Within r2SCAN, orthorhombic GaIn2La5 in Pbam, #55 is found to have a reflectance at 450 nm of 57 %, a reflectance at 550 nm of 60 %, a reflectance at 633 nm of 60 % and a reflectance at 650 nm of 59 %. Within r2SCAN, cubic GaMgCa3 in Pm-3m, #221 is found to have an average QTAIM atomic volume of Ca of 18.2 Å3, an average QTAIM atomic volume of Mg of 44.6 Å3 and an average QTAIM atomic volume of Ga of 51.2 Å3. Within r²SCAN+rVV10, tetragonal Bi2Cd in I4/mmm, #139 is found to have an average QTAIM atomic volume of Cd of 27.1 Å3 and an average QTAIM atomic volume of Bi of 33.3 Å3. rhombohedral ThY3K3Te8 in R-3m, #166 was studied in r²SCAN+rVV10, where its per-atom electron population of the occupied K(3p) states equals 6.0, its VBM-referenced center of mass of the occupied K 3p partial DOS equals -13.68 eV, its per-atom electron population of the occupied Y(4d) states equals 1.8, its per-atom electron population of the occupied Th(6d) states equals 2.4, its per-atom electron population of the occupied Th(5f) states equals 0.6 and its VBM-referenced center of mass of the occupied Th 5f partial DOS equals -0.89 eV. triclinic FeLi4SbPo2O12 in P1, #1 was studied in r2SCAN, where its hull distance equals 97 meV per atom, its cohesive energy Ec equals 4.05 eV atom⁻¹, its crystallographic density Dx equals 6.30 g/cm3 and its spin-orbit-corrected formation energy per atom equals -1.374 eV atom⁻¹. Within r2SCAN, orthorhombic Ga2AuPd8 in Immm, #71 is found to have a formation energy per atom of -0.4 eV atom⁻¹. Within r2SCAN, trigonal Sn2Ti6N in P-3m1, #164 is found to have an average QTAIM atomic volume of Ti of 12.9 Å3, an average QTAIM atomic volume of Sn of 28.5 Å3 and an average QTAIM atomic volume of N of 11.3 Å3. tetragonal La2CaSr in P4mm, #99 was studied in r2SCAN, where its formation energy per atom equals 0.0 eV atom⁻¹. trigonal TaHS in P-3m1, #164 was studied in r²SCAN+rVV10, where its DOS at the Fermi level equals 0.12 per eV per atom. CsHfS3 in C2/c was studied in r²SCAN + spin-orbit coupling, where its spin-splitting energy ΔE (VB) equals 0.00 meV, its coefficient α of the SOC-induced valence-band spin splitting equals 0.00 eV Å, its spin-splitting energy ΔE (CB) equals 0.00 meV and its SOC-induced spin-splitting parameter α (conduction band) equals 0.00 eV Å. orthorhombic Al2CoY in Cmcm, #63 was studied in r2SCAN, where its DOS at the Fermi level equals 0.74 per eV per atom. Within r²SCAN+rVV10, monoclinic AuAg2Br6 in P2_1/c, #14 is found to have a Drude plasma energy ħΩ_p of 1.55 eV, a √⟨v_F²⟩ of 2.88 ×10⁵ m/s, a ρλ of 59.2 ×10⁻¹⁶ Ω m², a lowest free-carrier plasma energy of 0.15 eV, a highest plasma frequency ωp in any direction of 2.28 eV and a product of resistivity and electron mean free path along the most favourable axis of 27.5 ×10⁻¹⁶ Ω m². orthorhombic RhTi6C4 in Cmcm, #63 was studied in r2SCAN, where its formation energy per atom equals -0.9 eV atom⁻¹. The 121Sb Mössbauer resonance in monoclinic Sr2CmSbO6 in P2_1/c, #14 was studied in r2SCAN, where its isomer shift at Sb nuclei (InSb standard) equals 7.98 mm/s, its Mössbauer quadrupole coupling of antimony equals -0.47 mm/s, its antimony electric field gradient (Vzz) equals 1.08 ×10²¹ V/m² and its EFG asymmetry (Sb) equals 0.93. Within r2SCAN, cubic Zr3HfCN3 in Pm-3m, #221 is found to have a D(EF) with spin-orbit interaction of 0.28 per eV per atom and an E_coh (SOC) of 7.32 eV atom⁻¹. monoclinic Y4Sb2AsS in P2/m, #10 was studied in r²SCAN+rVV10, where its per-atom electron population of the occupied Y(4d) states equals 2.0, its per-atom electron population of the occupied Sb(5s) states equals 1.5, its EF-referenced center of mass of the occupied Sb 5s partial DOS equals -9.65 eV, its per-atom electron population of the occupied Sb(5p) states equals 3.9, its EF-referenced center of mass of the occupied Sb 5p partial DOS equals -2.72 eV and its per-atom electron population of the occupied As(4s) states equals 1.5.